{"formula": "NiScO3 (nickel scandium oxide)", "sg": "No. 146", "xc": "r2SCAN+U", "density [g/cm³]": 4.92, "energy above competing phases [meV/atom]": 75}
{"formula": "Mn5O8", "sg": "C2/m", "measured": "density = 4.85 g/cm³ (monoclinic, 293 K)", "xc": "r²SCAN", "density [g/cm³]": 5.00, "energy above competing phases [meV/atom]": -11, "cohesive energy [eV/atom]": 5.06}
{"formula": "hexagonal molybdenum phosphide", "measured": "density = 7.34 g/cm³", "xc": "r²SCAN", "density [g/cm³]": 7.31, "energy above competing phases [meV/atom]": -114, "cohesive energy [eV/atom]": 5.22, "states at Fermi level [per eV per atom]": 0.37}
{"formula": "potassium auride oxide", "sg": "No. 221", "xc": "r²SCAN", "density [g/cm³]": 3.85, "cohesive energy [eV/atom]": 2.59}
{"formula": "SrCaCu intermetallic", "sg": "No. 166", "xc": "r²SCAN", "density [g/cm³]": 2.94, "cohesive energy [eV/atom]": 2.65}
{"formula": "samarium triiodide", "sg": "No. 148", "measured": "density = 5.1 g/cm³", "xc": "r2SCAN+rVV10", "density [g/cm³]": 4.99}
{"formula": "potassium oxide", "sg": "No. 141", "measured": "K2O (Fm-3m): cohesive energy = 2.73 eV per atom (atomization enthalpy at 298 K, from measured heats, thermochemical cycle); K2O (cubic, Fm-3m): density = 2.32 g/cm³ (293 K, listed as specific gravity)", "xc": "r²SCAN", "density [g/cm³]": 1.78, "energy above competing phases [meV/atom]": 89, "cohesive energy [eV/atom]": 2.59}
{"formula": "Ti3Ni3GaSi2 (titanium nickel gallium silicide)", "sg": "No. 189", "xc": "r²SCAN", "density [g/cm³]": 6.21, "energy above competing phases [meV/atom]": 36, "cohesive energy [eV/atom]": 5.20, "states at Fermi level [per eV per atom]": 0.58}
{"formula": "Ca2ThMn4Si4", "sg": "Immm", "xc": "r²SCAN", "density [g/cm³]": 5.13, "energy above competing phases [meV/atom]": 77, "cohesive energy [eV/atom]": 4.29, "states at Fermi level [per eV per atom]": 0.22}
{"formula": "Li2BaSb2 (lithium barium antimonide)", "sg": "No. 139", "xc": "r2SCAN+rVV10", "density [g/cm³]": 4.89, "energy above competing phases [meV/atom]": -31, "cohesive energy [eV/atom]": 3.16}
{"formula": "Li3Mn4O7 (lithium manganese oxide)", "sg": "No. 146", "xc": "r²SCAN", "density [g/cm³]": 4.62, "energy above competing phases [meV/atom]": 35, "cohesive energy [eV/atom]": 4.80}
{"formula": "Pb3C12ClF5", "sg": "No. 1", "xc": "r²SCAN", "density [g/cm³]": 5.06, "energy above competing phases [meV/atom]": 29, "cohesive energy [eV/atom]": 6.02}